C10Br8N2 (P21/c) by r2SCAN+D3(BJ)-ATM => harmonic mean of the directional hole effective masses 3.754 m_e
Mg2Be3Se4Te (Imm2) by PBEsol => harmonic mean of the directional hole effective masses 0.518 m_e
Rb2LaLuTe4 (P2/m) by r2SCAN => harmonic mean of the directional hole effective masses 0.426 m_e, Hill-averaged shear modulus GH 16.93 GPa, Young's modulus (Voigt–Reuss–Hill average) 42.36 GPa, Poisson's ratio from the Hill-averaged bulk and shear moduli 0.251, longitudinal wave velocity of the polycrystalline aggregate 3.097 km/s
K5AgO2Se (P4/mmm), +1% axial strain in the [001] direction by PBEsol+D3 (remark: doubtful) => harmonic mean of the directional hole effective masses 2.219 m_e
Sn3Pb5O8 (I4mm) by LDA => harmonic mean of the directional hole effective masses 2.844 m_e
NaLi2Ba3SbBi2 (Ima2) by r2SCAN => harmonic mean of the directional hole effective masses 0.221 m_e
tin carbide (SnC) (P6_3mc), -1.6% axial strain in the [11-20] direction by optB88-vdW => harmonic mean of the directional hole effective masses 0.260 m_e, E(ε) − E(0) 3.083 meV/atom, axial stress under uniaxial loading (tensile positive) -3.731 GPa
ZrMoWO8 (Cm) by revTPSS (remark: doubtful) => harmonic mean of the directional hole effective masses 2.168 m_e
ordered Mo0.75W0.25Te2 (Imm2), -0.8% axial strain in the [100] direction by r2SCAN+rVV10 (remark: doubtful) => harmonic mean of the directional hole effective masses 1.399 m_e
C18H22As2O4 (P-1) by rVV10 (remark: doubtful) => harmonic mean of the directional hole effective masses 3.020 m_e
Sc2GaF9 (P-3m1), -2.4% axial strain in the [0001] direction by PBEsol (remark: doubtful) => harmonic mean of the directional hole effective masses 3.108 m_e
bismuth niobate (BiNbO4) (C2/c) by TM => harmonic mean of the directional hole effective masses 0.730 m_e
TeAsBr (P3m1) by r2SCAN+D3(BJ) => harmonic mean of the directional hole effective masses 0.689 m_e, Hill-averaged shear modulus GH 17.79 GPa, Young's modulus (Voigt–Reuss–Hill average) 44.15 GPa, ΔE relative to C2/m -21.00 meV/atom, Poisson's ratio from the Hill-averaged bulk and shear moduli 0.241
hexagonal close-packed argon, 4 GPa by r2SCAN+D3(BJ) => harmonic mean of the directional hole effective masses 1.751 m_e
Sr2BiTaO6 (Amm2), on the lattice of Ba2BiTaO6 by rSCAN => harmonic mean of the directional hole effective masses 0.730 m_e
C3H20N4Te10 (Fmm2) by r2SCAN+rVV10 (remark: doubtful) => harmonic mean of the directional hole effective masses 1.436 m_e